According to DFT (r2SCAN), an O atom (bonded to 1 In and 3 Zn; 2.46 Å from the defect) at an O vacancy holding one H (charge +1; as H on metal; the missing O was bonded to 2 In and 2 Zn; nearest metals In at 2.0 Å, Zn at 2.2 Å, Zn at 2.2 Å, In at 2.6 Å and Zn at 3.2 Å) in am-InGaZnO4 (remark: not checked against measurements; a learned potential made the glass; without the cell's charged background, about 0.2 eV higher per unit of positive charge; with the core hole its sign may differ) has an initial-state O 1s binding-energy shift (relative to its element's mean in the defect-free film) of 0.07 eV and an initial-state O 1s binding-energy shift (relative to the same atom without the defect) of 0.26 eV.